## clean ruthenium (0001) surface, reaction [C5H6O2]H* + Hf(NEtMe)4 → [C5H6O2]Hf(NEtMe)3* + HNEtMe (Hf(NEtMe)4 = tetrakis(ethylmethylamido)hafnium) at a full inhibitor layer of acetylacetone (enol) (bound by Hacac → C5H7O2* + ½ H2; 2.5 per nm²), less one molecule per cell,, lateral cell area: 1.57 nm²
rev-vdW-DF2//r2SCAN+rVV10 results
remark: not checked against measurements
transition-state energy (relative to the separated reactants): -0.85 eV
activation barrier (from the adsorbed state): 0.26 eV
reaction energy (from the separated reactants to the adsorbed products): -1.62 eV
reaction energy (from the separated reactants to the separated products): -1.47 eV

## OH-terminated amorphous SiO2 (4.1 OH nm⁻²), reaction [C4H7O2]* + Ru(EtCp)2 → EtCp* + [C4H7O2]Ru(EtCp) (Ru(EtCp)2 = bis(ethylcyclopentadienyl)ruthenium) at a full inhibitor layer of butanoic acid (bound by nPrCOOH + OH* → C4H7O2* + H2O; 3.4 per nm²), less one molecule per cell,, lateral cell area: 1.45 nm²
optB88-vdW//r2SCAN+rVV10 results
remark: not checked against measurements; from a constrained structure, not a true saddle; one patch of a glass that a learned potential made; the slab has a lower form
transition-state energy (relative to the separated reactants): 2.72 eV
activation barrier (from the adsorbed state): 3.77 eV

## OH-terminated amorphous Al2O3 (7.2 OH nm⁻²), reaction GeH4 → GeH3* + H*, lateral cell area: 1.11 nm²
optB88-vdW//r2SCAN+rVV10 results
remark: r2SCAN+rVV10 missed its lab check on barriers; one patch of a glass that a learned potential made; the slab has a lower form
transition-state energy (relative to the separated reactants): 0.92 eV

## clean tungsten (110) surface, reaction [CH3O3S]* + Mo(CO)6 → [CH3O3S]Mo(CO)5* + CO at a full inhibitor layer of methanesulfonic acid (bound by MeSO3H → CH3SO3* + ½ H2; 6.1 per nm²), less one molecule per cell,, lateral cell area: 1.48 nm²
r2SCAN+rVV10 results
remark: not checked against measurements
transition-state energy (relative to the separated reactants): 0.94 eV
activation barrier (from the adsorbed state): 1.35 eV
reaction energy (from the separated reactants to the adsorbed products): 0.07 eV
reaction energy (from the separated reactants to the separated products): 0.26 eV

## clean TiN(100), reaction Mo(NtBu)2(NMe2)2 → Mo(NtBu)2(NMe2)* + NMe2* (Mo(NtBu)2(NMe2)2 = bis(tert-butylimido)bis(dimethylamido)molybdenum) at a full inhibitor layer of bis(dimethylamino)dimethylsilane (bound by SiMe2(NMe2)2 → SiC4H12N* + C2H6N*; 1.1 per nm²), less one molecule per cell,, lateral cell area: 1.78 nm²
rev-vdW-DF2//r2SCAN+rVV10 results
remark: not checked against measurements; an unconfirmed saddle
transition-state energy (relative to the separated reactants): -1.25 eV
activation barrier (from the adsorbed state): 1.65 eV
shift of the transition-state energy by the inhibitor (inhibited less uninhibited surface, each at its best site): 0.93 eV

## amorphous Si3N4 with surface densities of 4.3 NH2 and 4.3 NH per nm², reaction N-H* + HfCl4 → N-HfCl3* + HCl at a full inhibitor layer of dichlorodimethylsilane (bound by SiMe2Cl2 + H* → SiC2H6Cl* + HCl; 2.6 per nm²), less one molecule per cell,, lateral cell area: 1.16 nm²
ωB97M-V//r2SCAN+rVV10 results
remark: not checked against measurements; from a constrained structure, not a true saddle; its edge-sharing tetrahedra may be unusually reactive; one patch of a glass that a learned potential made; the products lie above the transition state; the slab has a lower form
transition-state energy (relative to the separated reactants): -0.63 eV
shift of the transition-state energy by the inhibitor (inhibited less uninhibited surface, each at its best site): 0.69 eV

## clean copper (111) surface, reaction C6H4N3* + H2O → benzotriazole + OH* at a full inhibitor layer of benzotriazole (bound by benzotriazole → C6H4N3* + ½ H2; 4.7 per nm²), lateral cell area: 1.48 nm²
r2SCAN+rVV10 results
remark: this method missed its lab check on layers' densities and losses
transition-state energy (relative to the separated reactants): -0.43 eV
reaction energy (from the separated reactants to the adsorbed products): -0.49 eV

## clean molybdenum (110) surface, reaction [C4H9O3P]H* + Ru(EtCp)2 → [C4H9O3P]Ru(EtCp)* + EtCpH (Ru(EtCp)2 = bis(ethylcyclopentadienyl)ruthenium) at a full inhibitor layer of butylphosphonic acid (bound by BuPO3H2 → PC4H10O3* + ½ H2; 5.9 per nm²), lateral cell area: 1.54 nm²
rev-vdW-DF2//r2SCAN+rVV10 results
remark: not checked against measurements; a structure isn't fully relaxed; from a constrained structure, not a true saddle
transition-state energy (relative to the separated reactants): 7.81 eV
activation barrier (from the adsorbed state): 8.26 eV

## OH-terminated amorphous HfO2 (6.7 OH nm⁻²), reaction O-H* + HfCp2Cl2 → O-Hf(C5H5)2Cl* + HCl (HfCp2Cl2 = dichlorobis(cyclopentadienyl)hafnium) at a full inhibitor layer of (dimethylamino)trimethylsilane (bound by SiMe3(NMe2) + H* → SiC3H9* + C2H7N; 2.5 per nm²), lateral cell area: 1.19 nm²
r2SCAN+rVV10 results
remark: not checked against measurements; one patch of a glass that a learned potential made
transition-state energy (relative to the separated reactants): 1.19 eV
activation barrier (from the adsorbed state): 1.98 eV
shift of the transition-state energy by the inhibitor (inhibited less uninhibited surface, each at its best site): 1.75 eV
reaction energy (from the separated reactants to the separated products): 1.85 eV

## Si(100)(2×1)-Cl, one Cl atop each dimer atom, etch step (*Si)GeCl3 + Cl(g) → *Si• + GeCl4(g) (Cl• breaking the last Ge-Si back bond, from the Ge side; once the site has reacted with 2 Cl2; Ge in place of the reacting Si atom), lateral cell area of 1.18 nm²
HSE06-D3(BJ)//r2SCAN+rVV10 results
remark: this method missed its lab check on barriers; a lower path may exist; includes the strain of a crowded layer; semilocal DFT tends to lower or remove radicals' barriers; without the halogen atom's spin-orbit coupling
transition-state energy (relative to the separated reactants): 0.26 eV